compound; system; theory; remark; standard Gibbs energy change at 25 °C [kJ/mol]
aqueous conversion of [Hf(HPO4)(OH)4(H2O)]²⁻ (octahedral, singlet, ligand bound by 1 phosphoryl O, protonated at phosphoryl O) to [Hf(HPO4)(OH)4]²⁻ (octahedral, singlet, ligand bound by 2 phosphoryl O, protonated at phosphoryl O); "balanced by liquid water; ligand, in any protonation state: phosphate"; ωB97M-V/SMD//B3LYP-D4 with no outer waters; not checked against measurements; 4.6
aqueous conversion of [Ti(C5H8NO2)(OH)3(H2O)] (distorted octahedral, singlet, ligand bound by 1 amine N and 1 carboxyl O) to [Ti(C5H8NO2)(OH)3] (trigonal bipyramidal, singlet, ligand bound by 1 amine N and 1 carboxyl O); "balanced by liquid water; ligand, in any protonation state: L-prolinate"; PBE0-D3(BJ)/SMD//B3LYP-D4 with no outer waters; not checked against measurements; 5.3